Compound, Case, Method, Remark, Zr 3d5/2 binding energy shift relative to the substrate peak [eV]
pristine (-111) facet of m-ZrO2, "surface Zr atom (bonded to 6 O, and to O of the adsorbate; 1.4 Å below the adsorbate-free surface's top heavy atom) beside reacted SiMe3(OMe) (split into C3H9Si (on O) and CH3O (on Zr)), at a coverage of 0.75/nm²", PBEsol ΔSCF on r2SCAN+rVV10 geometries, "its lab check passed, but had no case like this; other products may be lower; less sure for a transition metal in a compound", 0.01